Al2GaTi3 in C2/m, #12, (100) surface plane, 12.6 Å film | r²SCAN | E_vac − E_F 3.99 eV
AgAlBaH6 in F-43m, #216, (110) surface plane, 10.8 Å film | PET-MAD-S 1.6 (machine-learned potential) | surface formation energy 0.39 J m-2
BiGeSc4Te2 in P2/m, #10 | HSE | Θ_D (elastic) 303.0 K
Hf6MnSn2 in P-62m, neutral Hf vacancy (13-fold site), 27-atom cell | r²SCAN | mean outward relaxation of the nearest neighbours around the defect -0.028 Å | largest host-atom relaxation distance 0.172 Å
AlFe2Zn in I4/mmm, #139, substitutional mercury on the zinc site (HgZn), 1 in 9 | r²SCAN | density of states within about 0.4 eV of the Fermi energy 0.561 states/eV per atom | spin polarization ratio near the Fermi energy -40.26 % | total spin magnetic moment of the cell 42.99 μ_B | maximum spin magnetic moment on a single atom 2.568 μ_B
copper hydride (CuH) in P6_3mc, #186, (11-20) surface plane, 4.2 Å film | GGA-PBEsol | E_vac − E_VBM 4.67 eV
AlIr2SrTa in I-4m2, #119, substitutional silicon on the aluminum site (SiAl), 1 in 5 | r²SCAN | density of states within about 0.4 eV of the Fermi energy 0.695 states/eV per atom
Cd2Hg3S3Se2 in Imm2, #44 | PET-MAD-S 1.6 (machine-learned potential) | formation enthalpy -0.46 eV atom⁻¹
Cu4Ge3SnSr2 in P-4m2, #115, neutral copper vacancy (VCu) (site 2 of 3), 30-atom cell, from the pure elements | r2SCAN+D3(BJ)-ATM | formation energy 1.04 eV
AlGa2N4Sc in P-4m2, #115, neutral gallium vacancy (VGa), 32-atom cell | r²SCAN (remark: doubtful: the cell, or its vacuum, may be too small for this result) | mean outward relaxation of the nearest neighbours around the defect 0.529 Å | largest host-atom relaxation distance 0.882 Å
FeNiCu2 in P4mm, (110) surface, 3.5 Å film | LDA | E_vac − E_F 4.84 eV
NSnTi2 in P6_3/mmc, #194, (11-20) surface plane, 6.3 Å film | r2SCAN+SOC | E_vac − E_F 3.86 eV
Ag2SrTe2 in I4/mmm, #139, (100) surface plane, 4.2 Å film | HISS | calculated E_g 1.26 eV
zincblende mercury selenide in F-43m, #216 | r²SCAN | lattice parameter along the a axis 6.185 Å [measured: a = 6.08 Å (zincblende)]
Al5CoCu3Ni in P4mm, #99, substitutional gallium on the aluminum site (GaAl) (site 5 of 5), 1 in 20 | r²SCAN | lattice parameter along the a axis 2.911 Å | unit-cell parameter c 14.60 Å | doped-site bond distance d_avg, averaged over the 14 nearest neighbours 2.687 Å | ΔV/V (per-atom volumes) 0.049 %
BiN2SnTi4 in P-6m2, #187 | v2-sregTM | density of states within about 0.2 eV of the Fermi energy 0.611 states/eV per atom
C2P2Ti3V in P3m1, #156, neutral vanadium-on-titanium antisite (site 3 of 3), 32-atom cell, from the pure elements | HSE (remark: doubtful: it includes the strain energy of another functional's geometry) | formation energy 0.73 eV
CuIn3Sr in I4mm, #107 | r²SCAN | density of states within about 0.4 eV of the Fermi energy 0.375 states/eV per atom
magnesium cyanamide (MgCN2) in R-3m, #166, substitutional tungsten on the magnesium site (WMg), 1 in 13 | HSE | calculated maximum gap around the Fermi energy 2.182 eV | calculated energy gap between occupied and unoccupied states 0.829 eV | total spin magnetic moment of the cell 2 μ_B | maximum spin magnetic moment on a single atom 1.575 μ_B
Al2CoNi2, (10-11) film, about 9 Å thick (on the ordered crystal's own axes), with In for the outermost Al | HSE12s (remark: doubtful) | spin polarization ratio near the Fermi energy 4.13 % | maximum spin magnetic moment on a single atom 1.849 μ_B
AlFe3GaRe3 in Fmmm, #69 | PET-OMat-S (machine-learned potential) | formation enthalpy 0.07 eV atom⁻¹
ordered CaMg0.25Zn0.75 in I4/mmm, #139 | MACE-MPA-0 (machine-learned potential) | formation enthalpy -0.19 eV atom⁻¹
AuCuSn2 in P1, Ga substituting for Sn (site 3 of 6), 1 in 12 | GGA-PBEsol | substitution energy -0.01 eV
S6Sb4Se2Si in R3m, #160 | HSE | formation enthalpy -0.30 eV atom⁻¹
vanadium disilicide (VSi2) in I4/mmm, #139, substitutional germanium on the silicon site (Ge_Si), 1 in 18 | LDA (remark: doubtful: it includes the strain energy of another functional's geometry) | substitution energy 0.59 eV
Cs3O4RbRh in Cm, #8 | GGA-PBEsol (remark: doubtful: two programs disagree under PBEsol) | electron effective mass m* 3.16 m0
CrO5P in Cc, #9, substitutional vanadium on the chromium site, 1 in 4 | r²SCAN | total spin magnetic moment of the cell 3 μ_B | maximum spin magnetic moment on a single atom 0.886 μ_B
PtTi3 in Pm-3n, #223 | PBEsol+DMFT | maximum long-time d-shell magnetic moment in the paramagnetic phase 0.198 μ_B | maximum instantaneous local moment of a d shell 1.642 μ_B | m*/m_band 1.204
Co7P4 in P-6m2 | r²SCAN | density of states within about 0.4 eV of the Fermi energy 0.510 states/eV per atom | spin polarization ratio near the Fermi energy -31.64 % | maximum spin magnetic moment on a single atom 1.532 μ_B
As3BiLa6Te2 in P-1, #2, substitutional lutetium on the lanthanum site (LuLa) (next to 3 As, 2 Bi and 1 Te), 1 in 18 | r²SCAN | lattice parameter along the a axis 4.457 Å | lattice constant b 9.031 Å | unit-cell parameter c 10.08 Å | doped-site bond distance d_avg, averaged over the 6 nearest neighbours 3.076 Å | ΔV/V (per-atom volumes) -1.180 %
CaLa2P, (11-20) film, about 8 Å thick (on the ordered crystal's own axes), with Ba for the outermost Ca | HSE12s+SOC | calculated E_g 0.00 eV
hexagonal perovskite Ba3LaO9Ru2, neutral silver interstitial (Ag_i), 30-atom cell | HSE | total spin magnetic moment of the cell 5 μ_B | maximum spin magnetic moment on a single atom 1.098 μ_B